Calculated properties

B1-phase GaN with Ca occupying 4.17% and Nb occupying 2.08% of cation sites, cell and ions relaxed to zero stress, single Ga45Ca2NbN48 SQS cell | LDA (remark: not checked against measurements) | lattice constant a 4.218 Å
CO* on O-precovered Ru(0001), 7.9 O nm⁻², in-plane cell area 1.02 nm² | RPBE//rev-vdW-DF2 (remark: the same calculation in rev-vdW-DF2 missed its lab check on clean surfaces) | adsorption energy (negative if bound) -1.17 eV | change in adsorption energy from the clean surface (positive if weaker) 0.48 eV
amorphous InGaZnO4 (cooled at 270 K/ps), O atom (neighbours Zn at 1.98 Å (which has 4 O), Zn at 2.18 Å (4 O), In at 2.21 Å (6 O), In at 2.25 Å (6 O); 1.75 Å from the defect) at an O vacancy holding one H (charge +1; as H on metal; the missing O was bonded to 1 In, 1 Ga and 2 Zn; nearest metals Ga at 1.9 Å, Zn at 2.0 Å, In at 2.1 Å, Zn at 2.6 Å and Ga at 3.5 Å) | r2SCAN (remark: not checked against measurements; a learned potential made the glass; without the cell's charged background, about 0.2 eV higher per unit of positive charge; with the core hole its sign may differ) | initial-state O 1s binding-energy shift (relative to its element's mean in the defect-free film) 0.11 eV | initial-state O 1s binding-energy shift (relative to the same atom without the defect) 0.64 eV
gas-phase dissociative ionization e⁻ + W(CO)5(CNMe) → W(CO)5 + CNMe⁺ + 2 e⁻, CNMe: methyl isocyanide | ωB97M-V//ωB97X-D3(BJ) (remark: not checked against measurements) | thermochemical threshold energy at 0 K 13.54 eV
gaseous ZrOI, name: iodooxozirconium | ωB97M-V//ωB97X-D3(BJ) | Zr 4d share of the orbital emptied by vertical ionization 54 % | Zr 5s share of the orbital emptied by vertical ionization 39 % | share of the orbital emptied by vertical ionization that lies outside the free atoms' occupied shells 6 % | root-mean-square radius of the orbital emptied by vertical ionization 1.7 Å
rock salt TaC, interstitial H diffusion, path: the lowest for long-range travel | r2SCAN (remark: not checked against measurements) | lowest principal value of the saddle's elastic dipole less the ground state's orientation average (positive if it expands the crystal) -1.9 eV | middle principal value of the saddle's elastic dipole less the ground state's orientation average (positive if it expands the crystal) -1.9 eV | highest principal value of the saddle's elastic dipole less the ground state's orientation average (positive if it expands the crystal) -1.6 eV
surface-hydroxylated m-ZrO2(-111) (4.5 OH_br/nm²), surface Zr atom (bonded to 6 O, and to N of the adsorbate; 1.5 Å below the adsorbate-free surface's top heavy atom) beside intact adsorbed SiMe2(NMe2)2, areal coverage of 0.75 per square nanometer | HSE06 ΔSCF on r²SCAN+rVV10 geometries (remark: its lab check passed, but had no case like this; its calibration, in a metal, may not carry over; a bond of the surface opens; less sure for a transition metal in a compound) | core-level Zr 3d5/2 binding energy (from the vacuum level of the adsorbate-free surface, calibrated to one measured line) 185.97 eV
reaction Rh(EtCp)* → Rh(cyclo[C(CHCH3)CHCHCHCH])* + H* on Rh(111) precovered with 4.0 N per nm², in-plane cell area 1.01 nm² | r²SCAN+rVV10//rev-vdW-DF2 (remark: the same calculation in rev-vdW-DF2 missed its lab check on clean surfaces' barriers; the slab's lower magnetic state isn't used; it binds differently on the clean surface) | energy of the transition state less that on the clean surface, both relative to the gas -0.13 eV
amorphous SiO2 film surface with an areal OH density of 4.1/nm², AsH3 adsorbed, A = 1.45 nm² per cell | transition-state theory on optB88-vdW//r²SCAN+rVV10 (remark: not checked against measurements; one patch of a glass that a learned potential made; the slab has a lower form) | Arrhenius activation energy of molecular desorption (250 °C) 0.38 eV | log10 of the rate constant of molecular desorption in s⁻¹ (150 °C) 10.1 | log10 of the rate constant of molecular desorption in s⁻¹ (250 °C) 11.0 | log10 of the rate constant of molecular desorption in s⁻¹ (350 °C) 11.6 | log10 of the rate constant of molecular desorption in s⁻¹ (450 °C) 11.9
vapor-phase ligand metathesis of HfF4 with BH3 giving HfHF3 and BH2F | PBE0-D3(BJ)//ωB97X-D3(BJ) (remark: not checked against measurements) | reaction enthalpy at 298 K 62.4 kJ/mol
SrIr2B2 [Fddd], structure optimized with r2SCAN, axes chosen so that c > b > a | HSE06 | mean Fermi velocity 5.17 ×10⁵ m/s
gas-phase dissociative ionization e⁻ + iBu → CH3CH(CH)CH3⁺ (rearranged) + H + 2 e⁻, parent molecule: isobutyl radical | r²SCAN-D4//ωB97X-D3(BJ) (remark: not checked against measurements) | thermochemical threshold energy at 0 K 10.10 eV
amorphous InGaZnO_x (In/Ga/Zn molar ratio 1/3/6), O atom (neighbours Ga at 1.85 Å (which has 4 O), Ga at 1.85 Å (4 O), Zn at 2.02 Å (3 O); 3.46 Å from the defect) at an O vacancy (charge 0; the missing O was bonded to 1 Ga and 2 Zn; nearest metals Ga at 1.5 Å, Zn at 1.6 Å, Zn at 2.6 Å, Ga at 2.9 Å and Zn at 3.7 Å) | r²SCAN with half a core hole (remark: such values missed their lab check; a learned potential made the glass; includes a lasting rearrangement of the glass) | shift of the onset of the O K-edge absorption (relative to the same atom without the defect) -0.75 eV | shift of the centroid of the O K-edge absorption (relative to the same atom without the defect) 0.12 eV
clean Si(001)-(2×1) with a subsurface As atom under the reaction site, reaction AsH3(g) → AsH2* + H* (dissociative adsorption) at the two atoms of one dimer (bare Si and bare Si), A = 2.36 nm² per surface cell | RPBE//r²SCAN+rVV10 (remark: r2SCAN+rVV10 missed its lab check on barriers) | transition-state energy (relative to the separated reactants) 0.21 eV
HI adsorbed on the N/Ti-terminated TiN(100) surface | rev-vdW-DF2 (remark: this method missed its lab check on binding energies) | harmonic free energy of adsorption at 10 Pa (200 °C) 0.69 eV | harmonic free energy of adsorption at 10 Pa (300 °C) 0.90 eV | harmonic free energy of adsorption at 10 Pa (400 °C) 1.11 eV
(100) LiF, reaction Li* + F* + CH3OH(g) → Li(OCH3)* + HF(g) at a top Li atom (originally bonded to 5 F), surface area of 1.18 nm² per cell | HSE06-D3(BJ)//r²SCAN+rVV10 (remark: not checked against measurements) | reaction energy of the ligand's uptake 0.89 eV
gaseous Nb(OH), name: hydroxoniobium | ωB97M-V//ωB97X-D3(BJ) | change in the cation's energy on relaxing from the neutral's geometry -0.27 eV | change in the anion's energy on relaxing from the neutral's geometry -0.03 eV
gaseous NiCl2(NHMe2) | PBE0-D3(BJ) | dipole moment 5.45 D | HOMO energy -7.74 eV | calculated HOMO-LUMO gap 4.58 eV | zero-point energy 258.0 kJ/mol | standard entropy at 298 K 415 J/(mol K) | harmonic wavenumber of the strongest infrared band 1010 cm-1
4-atom Rh nucleus on a substrate-free MoS2 monolayer with one S vacancy for every 16 top S sites, lowest-energy geometry found, no chemical reaction with the support | r²SCAN+rVV10 (remark: this method missed its lab check; each separated part has a vacancy of its own; rests on an intact structure that is metastable against reacting with the surface) | binding energy per atom against isolated adatoms (positive if bound) -0.60 eV | energy to detach one atom as an isolated adatom -1.02 eV | energy to split into adsorbed clusters of 2 and 2 atoms 0.05 eV
SiH2(NMe2)2 adsorbed on bare Si(100), with buckled dimers (p(2×2)), non-dissociative adsorption, θ = 0.85 nm⁻² | r²SCAN+rVV10 (remark: partly dissociated, with a bond stretched by over 18%) | shortest bond from adsorbate Si to surface Si 2.38 Å | shortest bond from adsorbate N to surface Si 1.87 Å | largest change in Si-N bond length on adsorption 0.432 Å | largest change in C-N bond length on adsorption 0.032 Å
MoI4* + SiH3* -> MoI3* + SiH3I* on Si-terminated Mo3Si (110) | optB88-vdW//rev-vdW-DF2 (remark: this method puts whole depositions too far uphill) | reaction energy (each species adsorbed separately) -0.60 eV
isolated neutral V–Zr atom pair, lowest electronic state found, relative to the separated-atom limit | scalar-relativistic MP2 (remark: not checked against measurements; less sure, as one determinant describes the pair poorly) | interaction energy (0.8 Å apart) 301.3 eV | interaction energy (1.8 Å apart) -1.276 eV
N-vacancy defect near the interface between Si3N4 and Si(111), site in the amorphous Si3N4 film, 3.6 Å off interface 2, CN = 3 (Si) | HSE06 (remark: one site in one model; the carrier is trapped on other atoms nearby) | net spin moment (charge state 0) 1 μB | shortest distance across the vacancy, Si-Si (charge state 0) 2.58 Å | largest Hirshfeld spin of one atom, on Si (charge state 0) 0.43 μB
saddle point for the gas-phase WCl6 + SiH2I2 → WCl5I + SiH2ClI ligand-exchange reaction, on the singlet potential energy surface | ωB97X-D3(BJ) | Si-Cl distance (forming bond) 2.22 Å | Si-Cl Mayer bond order (forming bond) 0.78
reaction Rh(Me-amd)(CO)2* → Rh(CH3NC(CH3)NCH2)(CO)2* + H* on Al/Rh-terminated RhAl(110), Me-amd: N,N'-dimethylacetamidinate | harmonic transition-state theory on optB88-vdW//rev-vdW-DF2 (remark: the same calculation in rev-vdW-DF2 missed its lab check on barriers) | log10 of the forward rate constant in s⁻¹ (200 °C) 5.3 | log10 of the forward rate constant in s⁻¹ (300 °C) 6.8 | log10 of the forward rate constant in s⁻¹ (400 °C) 7.9 | log10 of the backward rate constant in s⁻¹ (300 °C, per site at unit coverages) 5.5 | log10 of the reaction probability per collision from the gas (300 °C) 0.0
CuAl2 [I4/mcm], Sn diffusion via vacancies, replacing aluminum, with an aluminum-site vacancy as its partner | RPBE on r²SCAN geometries (remark: not checked against measurements; an upper bound; activation energies built on it missed their lab check) | migration barrier (within the (110) plane) 0.73 eV | upper bound on the migration barrier (in all three dimensions) 0.96 eV | top of the highest hop in which the guest moves (above the lowest guest-vacancy pair) 0.64 eV
4H-SiC, Y-on-Si substitution, site 2a, first coordination shell 4 × C, average site–C distance 1.88 Å | r2SCAN (remark: the spin is unsure) | unpaired electrons (charge +1) 2 | unpaired electrons (charge 0) 1 | unpaired electrons (charge -1) 0.0 | local moment on the Y atom (charge +1, in its PAW sphere) 0.36 μB | local moment on the Y atom (charge 0, in its PAW sphere) 0.18 μB
the gas-phase reaction Hf(CH3O)3Cp + SiH(NH2)3 → HfH(CH3O)3 + Si(NH2)3(cyclo[CHCHCHCHCH]), second reactant: a molecular model of a hydride on nitride; surface modeled: silicon nitride | r²SCAN-D4//ωB97X-D3(BJ) (remark: not checked against measurements; the saddle lies below the separated products; another of the model's groups binds in the highest saddle, which may lie too low) | activation enthalpy at 298 K (from separated reactants, singlet path) 89.6 kJ/mol
InHF⁻ formation by electron attachment to gas-phase InH2F with loss of a neutral hydrogen atom | B2GP-PLYP-D3(BJ)//ωB97X-D3(BJ) (remark: not checked against measurements) | thermochemical threshold energy at 0 K 0.86 eV
Si_ad on Si-terminated RuSi(111) (CsCl type), bulk-truncated surface, most stable termination | RPBE + transition-state theory with r²SCAN vibrations (remark: the same calculation in r2SCAN missed its lab check on pure metals' adatoms; this ideal face wouldn't be stable in equilibrium) | log10 of the defect's own diffusion coefficient in cm²/s at 300 °C -9.0
gaseous GeO, name: germanium monoxide | ωB97M-V without VV10//ωB97X-D3(BJ) | dipole moment 3.66 D
La in place of Zr paired with a vacancy of O at the 180° domain wall on (100) in polar orthorhombic (Pca21) ZrO2, with the tetragonal pattern kept and the polar layers in register, charge +1, defect at (0, 0, 0) and (0.25, -0.25, 0.25) of the non-polar parent's cell, 3-fold O site, one defect per 51 Å² of wall | r²SCAN+rVV10 (remark: the defect changes its form as the wall passes) | shortest bond of La (in its preferred domain) 2.19 Å | Bader charge of La (in its preferred domain) 2.11 e